Pt4In3Al (I4/mmm); optPBE-vdW; average DOS within approximately ±0.2 eV of the Fermi level: 0.398 states/eV per atom
1T-SiTe₂ (No. 164), -3% uniaxial strain along [11-20]; HISS; theoretical band-gap energy: 0.0 eV
monoclinic Pb₃O₄ (No. 14); rVV10; bulk elastic modulus: 28 GPa
rhombohedral Zr₂Ru₃Ni (No. 166); HSE06; E_f: -0.4 eV per atom
hexagonal Sb₃Se₃O (No. 176); PBEsol; theoretical band-gap energy: 0.0 eV
monoclinic NbMoS₄ (No. 10); LDA; volume per atom: 17 Å³/atom
tetragonal ScCo₂Si₂ (No. 139); PBEsol; volume per atom: 13 Å³/atom
orthorhombic HfTi₂N (No. 65); mBEEF; average DOS within approximately ±0.2 eV of the Fermi level: 0.402 states/eV per atom; average Fermi velocity: 3.844 10⁵ m/s
orthorhombic BiMoN₃ (No. 40); GW (G₀W₀@r2SCAN); theoretical band-gap energy: 1.2 eV
monoclinic MgCdZn₄Se₆ (No. 8); r²SCAN; E_f: -0.9 eV per atom
Hg4CdSe2Te3 (R3m); GAM; E_f: -0.1 eV per atom
trigonal MgCo₂F₆ (No. 162); HSE06; highest spin moment of any atom: 2.768 μ_B
monoclinic MnFe₃B₄ (No. 12); r²SCAN; theoretical band-gap energy: 0.0 eV
PtAg2Sn4 (C2/m); HSE06; θ_D^el: 213.4 K
trigonal MgMn₃SSe₃ (No. 156); PBEsol; E_f: -0.5 eV per atom
15R-ZnS, +1.5% biaxial strain in the (0001) plane; r²SCAN; effective mass of electrons: 0.19 m0; vs experiment: unstrained ZnS (phase not stated): electron mass 0.28 m_e (at Γ)